Simulation summary

Within PET-OMat-S (machine-learned potential), a (100)-oriented surface of orthorhombic Ti$_{2}$Co$_{3}$Al intermetallic (space group Cmmm, No. 65) (8.2 Å film) is found to have a surface energy of 1.88 J/m2.
the monoclinic barium bismuth oxide Ba$_{5}$Bi$_{2}$O$_{2}$ (010) surface (space group C2/m, No. 12) (11.1 Å film) was studied in GGA-PBEsol, where its surface energy equals 0.43 J/m2.
Within HISS, the rhombohedral titanium gallium carbide Ti$_{6}$GaC (11-20) surface (space group R-3, No. 148) (7.7 Å film) (remark: doubtful: it includes the strain energy of another functional's geometry) is found to have a surface energy of 2.33 J/m2.
A (0001)-oriented surface of rhombohedral NbMo$_{3}$ intermetallic (space group R-3m, No. 166) (5.5 Å film) was studied in optB88-vdW (remark: doubtful: it includes the strain energy of another functional's geometry), where its surface energy equals 3.14 J/m2.
Within BEEF-vdW, a (10-10)-oriented surface of hexagonal CeSn intermetallic (space group P6$_{3}$/mmc, No. 194) (7.5 Å film) (remark: doubtful: it includes the strain energy of another functional's geometry) is found to have a surface energy of 0.70 J/m2.
Within GGA-PBEsol, the rhombohedral Ga$_{2}$In$_{2}$BAs$_{5}$ (11-20) surface (space group R3m, No. 160) (8.0 Å film) is found to have a surface energy of 0.39 J/m2.
Within PET-MAD-S 1.6 (machine-learned potential), the rhombohedral Cd$_{3}$Mg$_{2}$SSe$_{4}$ (11-20) surface (space group R3m, No. 160) (8.4 Å film) is found to have a surface energy of 0.43 J/m2.
Within SevenNet-l3i5 (machine-learned potential), a (010)-oriented surface of monoclinic Y$_{3}$Cu$_{4}$Zn$_{2}$ intermetallic (space group C2/m, No. 12) (6.4 Å film) is found to have a surface energy of 0.93 J/m2.
Within r²SCAN, the tetragonal barium ruthenium rhodium phosphide BaRuRhP$_{2}$ (100) surface (space group I-4m2, No. 119) (7.9 Å film) is found to have a surface energy of 1.38 J/m2.
Within MS0, the (110) surface of Al2AsBi (space group I-42d) (8.5 Å film) (remark: doubtful: it includes the strain energy of another functional's geometry) is found to have a surface energy of 0.65 J/m2.
Within HSE, the rhombohedral cesium potassium mercury antimonide Cs$_{2}$K$_{2}$HgSb$_{2}$ (11-20) surface (space group R-3m, No. 166) (9.1 Å film) is found to have a surface energy of 0.21 J/m2.
Within PET-OMat-S+D3(BJ) (machine-learned potential), the tetragonal Ga$_{4}$NAs$_{2}$Sb (100) surface (space group I-42m, No. 121) (11.0 Å film) is found to have a surface energy of 1.04 J/m2.
the orthorhombic molybdenum arsenide MoAs$_{2}$ (110) surface (space group Cmc2$_{1}$, No. 36) (9.3 Å film) was studied in PET-OMat-S (machine-learned potential), where its surface energy equals 1.34 J/m2.
Within PET-OMat-S (machine-learned potential), a (10-10)-oriented surface of rhombohedral Co$_{4}$ZnGa$_{3}$ intermetallic (space group R-3m, No. 166) (3.5 Å film) is found to have a surface energy of 1.65 J/m2.
Within GGA-PBEsol, the monoclinic barium platinum antimonide BaPt$_{2}$Sb$_{2}$ (110) surface (space group C2/m, No. 12) (9.5 Å film) is found to have a surface energy of 0.70 J/m2.
A (110)-oriented surface of tetragonal TaNiAl$_{2}$ intermetallic (space group P4/mmm, No. 123) (4.0 Å film) was studied in HSE03+SOC (remark: doubtful: it includes the strain energy of another functional's geometry), where its surface energy equals 1.94 J/m2.